{"compound": "RuRhIr2Pt2", "space_group": "P2/m", "method": "r²SCAN", "enthalpy of formation [eV/atom]": 0.0}
{"compound": "La2YMgO5Cl", "space_group": "#54", "method": "r2SCAN+rVV10", "enthalpy of formation [eV/atom]": -3.5}
{"compound": "BaZrP2", "space_group": "#129", "method": "r²SCAN", "enthalpy of formation [eV/atom]": -1.3}
{"compound": "IrSbS3", "space_group": "#62", "method": "r2SCAN+rVV10", "enthalpy of formation [eV/atom]": -0.5}
{"compound": "CsSc3Pt2Sn", "space_group": "#139", "method": "r²SCAN", "enthalpy of formation [eV/atom]": -0.9}
{"compound": "HfTa9O25", "space_group": "#2", "method": "r²SCAN", "enthalpy of formation [eV/atom]": -3.1}
{"compound": "Zr2TlB3", "space_group": "#187", "method": "r²SCAN", "enthalpy of formation [eV/atom]": -0.8}
{"compound": "Pt2ZnAl", "space_group": "#139", "method": "r2SCAN+rVV10", "enthalpy of formation [eV/atom]": -0.8}
{"compound": "LiCuO2", "space_group": "#141", "method": "r2SCAN+U+rVV10", "enthalpy of formation [eV/atom]": -1.2}
{"compound": "Cu2MoO4", "space_group": "#141", "method": "r2SCANh", "enthalpy of formation [eV/atom]": -1.4}
{"compound": "Ba3(BO3)P", "space_group": "P63/mmc", "method": "r²SCAN", "enthalpy of formation [eV/atom]": -2.5}
{"compound": "wurtzite BAs", "space_group": "P63mc", "method": "r2SCAN+rVV10", "enthalpy of formation [eV/atom]": -0.1}
{"compound": "BaTi2O5 (barium dititanate)", "space_group": "#5", "method": "HSE", "enthalpy of formation [eV/atom]": -3.2}
{"compound": "K19BaO(CN2)8F3", "space_group": "#5", "method": "r2SCAN+rVV10", "enthalpy of formation [eV/atom]": -1.0}
{"compound": "Ca7Mg16PtF48", "space_group": "Cm", "method": "r2SCAN0", "enthalpy of formation [eV/atom]": -3.9}
{"compound": "Li3CuHgZnSnSiS8", "space_group": "#1", "method": "r²SCAN", "enthalpy of formation [eV/atom]": -0.9}